Calculated properties

Task: estimate the ωB97M-V/C-PCM//B3LYP-D4 result for the aqueous InCl2(H2O)-SbH2 + HF reaction (In–Sb cleavage, InSb cluster model) (explicit solvation by 3 extra H2O, etchant conc. 1 M, alternate mechanism to the lowest found, via initial addition of the new ligand to the metal) (remark: this method missed its lab check; the vibrations don't confirm a saddle; the metal has fewer neighbors than in many solids, so may react far more easily than its film; the metal may hold too few waters; ωB97M-V's barriers on metals are below measured ones).
Answer: Gibbs energy barrier at 25 °C (largest rise from the reactants or any minimum reached first) 100.7 kJ/mol

Task: estimate the DLPNO-CCSD(T)/CBS//B3LYP-D4 plus ωB97M-V/SMD solvation result for the aqueous cleavage of the Si-Si bond of SiH2F-SiH3 (a cluster model of silicon) by water (helped by NH3) (3 further explicit waters, etchant at 1 mol/L, associative path) (remark: this method missed its lab check).
Answer: Gibbs energy barrier at 25 °C (largest rise from the reactants or any minimum reached first) 54.7 kJ/mol and log10 of the Eyring rate per bond in s⁻¹ (25 °C, 1 mol/L of etchant) 3.2

Task: estimate the DLPNO-CCSD(T)/CBS//B3LYP-D4 plus ωB97M-V/SMD solvation result for the aqueous cleavage of the Si-Sb bond of SiF3-SbH2 (a cluster model of antimony-doped silicon) by HF (3 additional explicit water molecules, 1 M etchant, associative pathway, not the lowest path found) (remark: this method missed its lab check).
Answer: Gibbs energy barrier at 25 °C (largest rise from the reactants or any minimum reached first) 79.3 kJ/mol

Task: estimate the LC-ωPBE-D3(BJ)/SMD//B3LYP-D4 result for the Si-Si oxidation step for SiGe in aqueous H2O2 (cluster model: Si(OH)3-Si(GeH3)3) (3 extra explicit H2O, [etchant] = 1 M, multistep oxidation pathway) (remark: this method missed its lab check).
Answer: Gibbs energy barrier at 25 °C (largest rise from the reactants or any minimum reached first) 118.7 kJ/mol and log10 of the Eyring rate per bond in s⁻¹ (25 °C, 1 mol/L of etchant) -8.0

Q: What does ωB97M-V/SMD//B3LYP-D4 give for the wet chemical oxidation of the Ge-Si bond in SiGe (cluster model GeH(SiH3)(OH)-SiH3) by HO2⁻ in water (3 extra explicit H2O, [etchant] = 1 M, multistep oxidation pathway) (remark: this method missed its lab check; ωB97M-V's barriers for Ge and SiGe are far above those from measured etch rates)?
A: The Gibbs energy barrier at 25 °C (largest rise from the reactants or any minimum reached first, even off the path) is 37.5 kJ/mol and the log10 of the Eyring rate per bond in s⁻¹ (25 °C, 1 mol/L of etchant) is 6.2.

Q: What does ωB97M-V/SMD//B3LYP-D4 give for the aqueous cleavage of the Si-Si bond of SiHF-Si on an edge of a ten-atom cage cut from silicon and capped with H, as on a (100) face (a cluster model of silicon) by water (helped by H3PO4) (3 further explicit waters, etchant at 1 mol/L, associative path) (remark: this method missed its lab check)?
A: The Gibbs energy barrier at 25 °C (largest rise from the reactants or any minimum reached first) is 90.7 kJ/mol, the log10 of the Eyring rate per bond in s⁻¹ (25 °C, 1 mol/L of etchant) is -3.1 and the log10 of the second-order Eyring rate constant per bond in L mol⁻¹ s⁻¹ (25 °C, dilute limit) is -3.1.

Task: estimate the r2SCAN-D4/SMD//B3LYP-D4 result for the wet-chemical oxidation of the Si-H bond in a SiH(GeH3)(OH)-H cluster representing SiGe by aqueous HO2⁻ (3 extra explicit H2O, [etchant] = 1 M, multistep oxidation pathway) (remark: this method missed its lab check).
Answer: Gibbs energy barrier at 25 °C (largest rise from the reactants or any minimum reached first) 37.1 kJ/mol and log10 of the Eyring rate per bond in s⁻¹ (25 °C, 1 mol/L of etchant) 6.3

Q: What does LC-ωPBE-D3(BJ)/SMD//B3LYP-D4 give for the aqueous cleavage of the Ge-O bond of GeF3-OSi(OH)3 (a cluster model of a silicate of Ge) by HF (3 further explicit waters, etchant at 1 mol/L, associative path) (remark: this method missed its lab check)?
A: The Gibbs energy barrier at 25 °C (largest rise from the reactants or any minimum reached first) is 42.0 kJ/mol and the log10 of the Eyring rate per bond in s⁻¹ (25 °C, 1 mol/L of etchant) is 5.4.

Task: estimate the ωB97M-V/C-PCM//B3LYP-D4 result for the aqueous cleavage of the Si-N bond of SiF3-NHSi(CH3)3 (a cluster model of SiCN) by F⁻ (3 further explicit waters, etchant at 1 mol/L, associative path) (remark: this method missed its lab check; ωB97M-V's Si-N barriers are far below those from measured etch rates).
Answer: Gibbs energy barrier at 25 °C (largest rise from the reactants or any minimum reached first) 46.3 kJ/mol and log10 of the Eyring rate per bond in s⁻¹ (25 °C, 1 mol/L of etchant) 4.7

Q: What does r2SCAN-D4/SMD//B3LYP-D4 give for the aqueous cleavage of the Si-O bond of SiF3-OSiH3 (a cluster model of SiO2) by acid hydrolysis with H3O⁺ (2 further explicit waters, etchant at 1 mol/L, associative path) (remark: this method missed its lab check; probably too high, as the hydronium must stay beside the bond)?
A: The Gibbs energy barrier at 25 °C (largest rise from the reactants or any minimum reached first) is 62.4 kJ/mol and the log10 of the Eyring rate per bond in s⁻¹ (25 °C, 1 mol/L of etchant) is 1.9.

Q: What does r2SCAN-D4/SMD//B3LYP-D4 give for the reaction in which H3PO4 cleaves the B–O bond of the borosilicate glass model fragment B(OH)2-OSi(OH)3 in an aqueous medium (1 additional explicit water molecule(s), etchant 1 mol/L, associative pathway) (remark: this method missed its lab check)?
A: The Gibbs energy barrier at 25 °C (largest rise from the reactants or any minimum reached first) is 40.6 kJ/mol and the log10 of the Eyring rate per bond in s⁻¹ (25 °C, 1 mol/L of etchant) is 5.7.

Task: estimate the ωB97M-V/C-PCM//B3LYP-D4 result for the aqueous-phase Si–N bond cleavage of Si(OSiH3)(NH2)2–NHSiH3 (silicon oxynitride cluster) by F⁻ in the presence of NH4⁺ (3 more waters included explicitly, 1 mol dm⁻³ etchant with its components already associated, proceeds associatively) (remark: this method missed its lab check; probably overstates the barrier, as another protonated group would leave first; ωB97M-V's Si-N barriers are far below those from measured etch rates).
Answer: Gibbs energy barrier at 25 °C (largest rise from the reactants or any minimum reached first, even off the path) 60.7 kJ/mol and log10 of the Eyring rate per bond in s⁻¹ (25 °C, 1 mol/L of preassociated etchant) 2.2